Calculated properties

[DD-RSH-CAM] ZnTe [F-43m], interstitial Ru (remark: a lower state may be missing; this method missed its lab check on levels): emission width at 300 K (electron capture at charge +1) = 0.26 eV
[ωB97M-V//ωB97X-D3(BJ)] e + CF3CHFCHF2 → CF3CHFCHF⁻ + F (gas-phase dissociative attachment, rearranged anion), parent molecule: 1,1,1,2,3,3-hexafluoropropane (remark: not checked against measurements): thermochemical threshold energy at 0 K = 2.30 eV